compound	space group	case	theory	result
VHfSi$_2$C$_4$	P3m1, No. 156	-	PBEsol+DMFT	largest lasting moment of a d shell in the paramagnet 0.111 μB; largest instantaneous moment of a d shell 1.662 μB; mass enhancement of the quasiparticles 1.099
NiPTe	P3m1	-	PBEsol+DMFT	largest lasting moment of a d shell in the paramagnet 0.050 μB; largest instantaneous moment of a d shell 1.011 μB; mass enhancement of the quasiparticles 1.073
Zr2TiC3	I4/mmm	-	PBEsol+DMFT	largest lasting moment of a d shell in the paramagnet 0.004 μB; largest instantaneous moment of a d shell 1.475 μB; mass enhancement of the quasiparticles 1.016
CoTaSi	F$\bar{4}$3m, No. 216	-	PBEsol+DMFT	largest lasting moment of a d shell in the paramagnet 0.000 μB; largest instantaneous moment of a d shell 1.365 μB
Ta3W2V	P4/mmm	-	PBEsol+DMFT	largest lasting moment of a d shell in the paramagnet 0.530 μB; largest instantaneous moment of a d shell 1.930 μB; mass enhancement of the quasiparticles 1.189
Ga$_2$Pd$_2$NbZr	Pm, No. 6	-	PBEsol+DMFT	largest lasting moment of a d shell in the paramagnet 0.194 μB; largest instantaneous moment of a d shell 1.763 μB; mass enhancement of the quasiparticles 1.085
AlTi$_2$Sb$_3$	P$\bar{4}$m2, No. 115	-	PBEsol+DMFT	largest lasting moment of a d shell in the paramagnet 0.137 μB; largest instantaneous moment of a d shell 1.663 μB; mass enhancement of the quasiparticles 1.157
InAuNiPd	Pmmm, No. 47	ε$_{biax}$ = -2% in the (001) plane	PBEsol+DMFT	largest lasting moment of a d shell in the paramagnet 0.141 μB; largest instantaneous moment of a d shell 0.983 μB; mass enhancement of the quasiparticles 1.502
Heusler AlNi$_2$Hf	Fm$\bar{3}$m, No. 225	-	PBEsol+DMFT	largest lasting moment of a d shell in the paramagnet 0.088 μB; largest instantaneous moment of a d shell 1.014 μB; mass enhancement of the quasiparticles 1.230
CoCa$_3$C$_4$	C2/m, No. 12	-	PBEsol+DMFT	largest lasting moment of a d shell in the paramagnet 0.417 μB; largest instantaneous moment of a d shell 1.373 μB; mass enhancement of the quasiparticles 1.763
Co$_3$CrTa$_2$	R$\bar{3}$m, No. 166	-	PBEsol+DMFT	largest lasting moment of a d shell in the paramagnet 0.436 μB; largest instantaneous moment of a d shell 2.035 μB; mass enhancement of the quasiparticles 1.329
NbRb$_4$O$_4$	C2/m, No. 12	-	PBEsol+DMFT	largest lasting moment of a d shell in the paramagnet 0.832 μB; largest instantaneous moment of a d shell 1.568 μB
LuMnNiGe2	I-4m2	-	PBEsol+DMFT	largest lasting moment of a d shell in the paramagnet 2.057 μB; largest instantaneous moment of a d shell 2.670 μB
SnAu$_2$Pd$_2$	I4/mmm, No. 139	in the Pd$_2$Au$_2$Al lattice	PBEsol+DMFT	largest lasting moment of a d shell in the paramagnet 0.017 μB; largest instantaneous moment of a d shell 0.654 μB; mass enhancement of the quasiparticles 1.012
CoTa$_2$	I4/mcm, No. 140	ε$_{biax}$ = +2% in the (110) plane	PBEsol+DMFT	largest lasting moment of a d shell in the paramagnet 0.080 μB; largest instantaneous moment of a d shell 1.438 μB; mass enhancement of the quasiparticles 1.078
VMoS$_2$Se$_2$	P3m1, No. 156	under 2 GPa	PBEsol+DMFT	largest lasting moment of a d shell in the paramagnet 0.508 μB; largest instantaneous moment of a d shell 1.841 μB; mass enhancement of the quasiparticles 1.467
MoSrAsO$_6$	P312, No. 149	-	PBEsol+DMFT	largest lasting moment of a d shell in the paramagnet 0.646 μB; largest instantaneous moment of a d shell 1.618 μB
AlB2-type VB$_2$	-	+1.5% [0001]/[1$\bar{1}$00] shear strain	PBEsol+DMFT	largest lasting moment of a d shell in the paramagnet 0.162 μB; largest instantaneous moment of a d shell 1.763 μB; mass enhancement of the quasiparticles 1.187
PdCo$_4$Pt	P2/m, No. 10	-	PBEsol+DMFT	largest lasting moment of a d shell in the paramagnet 1.205 μB; largest instantaneous moment of a d shell 1.767 μB; mass enhancement of the quasiparticles 2.831
MoZnN$_2$	P6$_3$mc, No. 186	-	PBEsol+DMFT	largest lasting moment of a d shell in the paramagnet 0.082 μB; largest instantaneous moment of a d shell 1.655 μB
InTiSeS	R3m, No. 160	-	PBEsol+DMFT	largest lasting moment of a d shell in the paramagnet 0.190 μB; largest instantaneous moment of a d shell 1.539 μB; mass enhancement of the quasiparticles 1.150
Cu$_3$Mg$_3$S$_4$Te$_2$	P3m1, No. 156	under 4 GPa	PBEsol+DMFT	largest lasting moment of a d shell in the paramagnet 0.031 μB; largest instantaneous moment of a d shell 0.442 μB; mass enhancement of the quasiparticles 1.013
KMoCl6	R-3	-	PBEsol+DMFT	largest lasting moment of a d shell in the paramagnet 0.895 μB; largest instantaneous moment of a d shell 1.798 μB; mass enhancement of the quasiparticles 1.812
ordered Zr$_{0.5}$Ti$_{0.5}$VS$_4$	C2/m, No. 12	-	PBEsol+DMFT	largest lasting moment of a d shell in the paramagnet 0.759 μB; largest instantaneous moment of a d shell 1.877 μB; mass enhancement of the quasiparticles 1.574
Ni$_2$PtCoFe$_2$	P4mm, No. 99	ε$_{biax}$ = -1.6% in the (110) plane	PBEsol+DMFT	largest lasting moment of a d shell in the paramagnet 2.442 μB; largest instantaneous moment of a d shell 2.711 μB
Rh$_6$Ti$_2$B	Fm$\bar{3}$m, No. 225	-	PBEsol+DMFT	largest lasting moment of a d shell in the paramagnet 0.077 μB; largest instantaneous moment of a d shell 1.548 μB; mass enhancement of the quasiparticles 1.166
Co$_4$IrMn	F$\bar{4}$3m, No. 216	-	PBEsol+DMFT	largest lasting moment of a d shell in the paramagnet 3.574 μB; largest instantaneous moment of a d shell 3.742 μB
BiCoS	Pmn2$_1$, No. 31	(010) biaxial strain, ε$_∥$ = +2.25%, ε$_⊥$ = 0	PBEsol+DMFT	largest lasting moment of a d shell in the paramagnet 0.228 μB; largest instantaneous moment of a d shell 1.410 μB; mass enhancement of the quasiparticles 1.512
Mn$_4$TiSc	F$\bar{4}$3m, No. 216	-	PBEsol+DMFT	largest lasting moment of a d shell in the paramagnet 0.615 μB; largest instantaneous moment of a d shell 2.107 μB; mass enhancement of the quasiparticles 1.639
SnGeMnTe$_4$	Cm, No. 8	-	PBEsol+DMFT	largest lasting moment of a d shell in the paramagnet 3.926 μB; largest instantaneous moment of a d shell 4.024 μB
SnCoAg$_2$	P6$_3$/mmc, No. 194	-	PBEsol+DMFT	largest lasting moment of a d shell in the paramagnet 0.553 μB; largest instantaneous moment of a d shell 1.448 μB; mass enhancement of the quasiparticles 1.778
CuAl$_3$Co$_6$W$_2$	I4mm, No. 107	-	PBEsol+DMFT	largest lasting moment of a d shell in the paramagnet 0.203 μB; largest instantaneous moment of a d shell 1.445 μB; mass enhancement of the quasiparticles 1.375